Simulation summary

formula, case, theory, atomic spin population (Voronoi partitioning) [electrons]
silicon, "C interstitial, charge -1, spin 1/2, about Cs symmetry, nucleus: Si with 4 Si at 2.33 to 2.36 Å, 5.49 Å from the atom with the most spin, mean of 2 alike", PBEsol on HSE06 geometries, 0.008